Simulation summary

Cu1 Li1 O2 (I4/m, no. 87) was studied in r²SCAN+U, where its magnetization M equals 0.00 μB per atom.
Co1 Si1 Ta4 (Cmme, no. 67) was studied in r2SCAN, where its magnetization M equals 0.00 μB per atom.
Within r2SCAN, MgRhB (Fddd) is found to have a magnetization M of 0.00 μB per atom.
Within r²SCAN+rVV10, monteponite (cadmium(II) oxide) is found to have a magnetization M of 0.00 μB per atom.
PbBiCuSnSe4 (R3m) was studied in r²SCANh, where its magnetization M equals 0.00 μB per atom.
Within r²SCAN+rVV10, AgScSe2 (R-3m) is found to have a magnetization M of 0.00 μB per atom.
Dy2 Ge2 Mg1 (P4/mbm, no. 127) was studied in r2SCAN (remark: 4f moments left out), where its magnetization M equals 0.00 μB per atom.
Within r2SCAN, La2 O7 Pb2 (Fd-3m, no. 227) is found to have a magnetization M of 0.00 μB per atom.
Within r2SCAN, MgSnN2 (Pna21) is found to have a magnetization M of 0.00 μB per atom.
V5SiC2 (I4/mcm) was studied in r2SCAN, where its magnetization M equals 0.00 μB per atom.
Within HSE06, Ba3(AsO4)2 (barium orthoarsenate) (R-3m, no. 166) is found to have a magnetization M of 0.00 μB per atom.
Within r²SCAN+rVV10, As3 In3 Te1 Zn1 (R3m, no. 160) is found to have a magnetization M of 0.00 μB per atom.
Within r2SCAN, RaZrO3 (Pm-3m) is found to have a magnetization M of 0.00 μB per atom.
Cr1 Ni6 O8 (Fm-3m, no. 225) was studied in r²SCAN+U+rVV10 (remark: the magnetic order is undecided), where its magnetization M equals 0.13 μB per atom.
Within r2SCAN, Al2 Ca1 S6 Si1 (Cccm, no. 66) is found to have a magnetization M of 0.00 μB per atom.
Within r²SCAN+U+rVV10, Ni2MnCl6 (P-3m1) (remark: the magnetic order is undecided) is found to have a magnetization M of 0.00 μB per atom.
Within r2SCAN, C6 Na1 (R-3m, no. 166) is found to have a magnetization M of 0.00 μB per atom.
Within r2SCAN, N7 O1 Sn6 (R3m, no. 160) is found to have a magnetization M of 0.00 μB per atom.
LiLu2CH3 (P63/mmc, no. 194) was studied in r2SCAN, where its magnetization M equals 0.00 μB per atom.
Within r²SCAN+D4, C2 Sc2 Ta1 (P-3m1, no. 164) is found to have a magnetization M of 0.00 μB per atom.
Cu4 S4 Ti1 (I-42m, no. 121) was studied in HSE06, where its magnetization M equals 0.00 μB per atom.
Within r²SCAN+rVV10, Bi4 Pb7 Se2 Te11 (P-3m1, no. 164) is found to have a magnetization M of 0.00 μB per atom.
Cs16Pb4Hf3O12 (P-43n) was studied in HSE06, where its magnetization M equals 0.00 μB per atom.
MgHBr (C2/m) was studied in r²SCAN+rVV10, where its magnetization M equals 0.00 μB per atom.
LiBaGaP2 (I-4m2) was studied in r2SCAN, where its magnetization M equals 0.00 μB per atom.
Within r2SCAN, pyrite-type copper diselenide is found to have a magnetization M of 0.00 μB per atom.
Within r2SCAN, Ge1 Ir1 Pd4 Zn1 (P4/mmm, no. 123) (remark: the magnetic order is undecided) is found to have a magnetization M of 0.19 μB per atom.
Within HSE06, WO2 (tungsten dioxide) (Pbcn, no. 60) is found to have a magnetization M of 0.00 μB per atom.
La1 Mg5 S11 Sb9 Se9 (P1, no. 1) was studied in r2SCAN, where its magnetization M equals 0.00 μB per atom.
Within r2SCAN, ZrRuPo (F-43m) is found to have a magnetization M of 0.00 μB per atom.
Al1 Na1 Te3 (Pnma, no. 62) was studied in r²SCAN+rVV10, where its magnetization M equals 0.00 μB per atom.
Ge1 O4 Ru1 (Cmmm, no. 65) was studied in r2SCAN, where its magnetization M equals 0.00 μB per atom.